- chlorinated monoclinic HfO2(-111), with 9.2 Cl per nm², ligand transfer Cl* + Al(CH3)3 → CH3* + AlCl(CH3)2, which hands CH3 to a top Hf atom (originally bonded to 4 O and 3 Cl), 1.31 nm² cell: r²SCAN+rVV10 (remark: a far lower form of the product probably exists; includes the strain of a crowded layer) bond length of the newly formed C–Hf bond in the product state 2.39 Å